ZnHgBeSe<sub>3</sub> (Imm2) by PET-OMat-S (machine-learned potential) -> Hill shear modulus 23.36 GPa, Young's modulus E in the Hill approximation 61.48 GPa, VRH Poisson's ratio 0.316, polycrystalline longitudinal sound velocity 3.792 km s⁻¹, shear sound speed (polycrystalline) 1.967 km s⁻¹, θ<sub>D</sub> from the mean sound velocity 229.0 K
CdZn2Te3 (C2221) by Stillinger-Weber (force field) -> Hill shear modulus 20.58 GPa, Young's modulus E in the Hill approximation 54.32 GPa, VRH Poisson's ratio 0.320, polycrystalline longitudinal sound velocity 3.676 km s⁻¹, shear sound speed (polycrystalline) 1.892 km s⁻¹, θ<sub>D</sub> from the mean sound velocity 202.7 K
ordered Mg<sub>0.25</sub>Cd<sub>0.5</sub>Zn<sub>0.25</sub>Te (I-4) by PET-MAD-S 1.6 (machine-learned potential) -> Hill shear modulus 15.72 GPa, Young's modulus E in the Hill approximation 41.67 GPa, elastic modulus C<sub>11</sub> 52.62 GPa, elastic modulus C<sub>12</sub> 33.30 GPa, elastic modulus C<sub>13</sub> 33.37 GPa, elastic modulus C<sub>33</sub> 52.76 GPa
TaRu5Si4 (P4/mmm) by PET-MAD-S 1.6 (machine-learned potential) -> Hill shear modulus 104.8 GPa, Young's modulus E in the Hill approximation 272.1 GPa, elastic modulus C<sub>11</sub> 397.7 GPa, elastic modulus C<sub>12</sub> 119.5 GPa, elastic modulus C<sub>13</sub> 150.4 GPa, elastic modulus C<sub>33</sub> 385.1 GPa
BaCN<sub>2</sub> (C2/m) by DFT (PBEsol) -> Hill shear modulus 9.28 GPa, Young's modulus E in the Hill approximation 26.29 GPa, highest Gamma-point phonon wavenumber of the calculated cell 2008 1/cm, VRH Poisson's ratio 0.417, polycrystalline longitudinal sound velocity 4.188 km s⁻¹, shear sound speed (polycrystalline) 1.583 km s⁻¹
ordered AlP<sub>0.25</sub>As<sub>0.75</sub> (R3m) by PET-OMAD-S (machine-learned potential) -> Hill shear modulus 36.94 GPa, Young's modulus E in the Hill approximation 94.42 GPa, elastic modulus C<sub>11</sub> 128.3 GPa, elastic modulus C<sub>12</sub> 46.94 GPa, elastic modulus C<sub>13</sub> 37.85 GPa, elastic modulus C<sub>33</sub> 136.5 GPa
ordered NaMgP<sub>0.5</sub>As<sub>0.5</sub> (P4mm) by DFT (PBEsol) -> Hill shear modulus 22.09 GPa, Young's modulus E in the Hill approximation 55.27 GPa, elastic modulus C<sub>11</sub> 82.55 GPa, elastic modulus C<sub>12</sub> 6.54 GPa, elastic modulus C<sub>13</sub> 21.32 GPa
BiRhYLi (F-43m) by DFT (PBEsol) -> Hill shear modulus 45.53 GPa, Young's modulus E in the Hill approximation 117.7 GPa, elastic modulus C<sub>11</sub> 138.7 GPa, elastic modulus C<sub>12</sub> 72.57 GPa, elastic modulus C<sub>44</sub> 56.40 GPa, VRH Poisson's ratio 0.293
Co<sub>4</sub>HfSc (F-43m) by PET-OMat-S (machine-learned potential) -> Hill shear modulus 65.46 GPa, Young's modulus E in the Hill approximation 171.4 GPa, elastic modulus C<sub>11</sub> 220.1 GPa, elastic modulus C<sub>12</sub> 114.0 GPa, elastic modulus C<sub>44</sub> 75.37 GPa, VRH Poisson's ratio 0.309
orthorhombic PbCl<sub>2</sub>, at 8 GPa by PET-OMAD-S (machine-learned potential) -> Hill shear modulus 18.96 GPa, Young's modulus E in the Hill approximation 52.47 GPa, VRH Poisson's ratio 0.384, polycrystalline longitudinal sound velocity 3.764 km s⁻¹, shear sound speed (polycrystalline) 1.634 km s⁻¹, θ<sub>D</sub> from the mean sound velocity 197.1 K [lab value: PbCl2 (orthorhombic, Pnma) at ambient pressure: shear modulus 10.24 GPa (298 K, Hill average of single-crystal constants, Brillouin scattering elastic constants), Poisson's ratio 0.342 (298 K, Hill average of single-crystal constants, Brillouin scattering elastic constants), longitudinal speed of sound 2.698 km/s (298 K, isotropic Hill average from single-crystal constants, Brillouin scattering elastic constants), transverse speed of sound 1.323 km/s (298 K, isotropic Hill average from single-crystal constants, Brillouin scattering elastic constants), Debye temperature 148.7 K (single crystal, 298 K, from elastic constants, isotropic Hill average from single-crystal elastic constants, Brillouin scattering)]
Na<sub>2</sub>SbO<sub>3</sub>F (I4mm) by SevenNet-0 (machine-learned potential) -> Hill shear modulus 43.00 GPa, Young's modulus E in the Hill approximation 110.2 GPa, elastic modulus C<sub>11</sub> 186.5 GPa, elastic modulus C<sub>12</sub> 42.84 GPa, elastic modulus C<sub>13</sub> 51.14 GPa, elastic modulus C<sub>33</sub> 109.9 GPa
AlMg<sub>3</sub>Ba<sub>2</sub> (R-3m) by SevenNet-0 (machine-learned potential) -> Hill shear modulus 12.37 GPa, Young's modulus E in the Hill approximation 31.92 GPa, elastic modulus C<sub>11</sub> 43.15 GPa, elastic modulus C<sub>12</sub> 18.52 GPa, elastic modulus C<sub>13</sub> 17.00 GPa, elastic modulus C<sub>33</sub> 37.30 GPa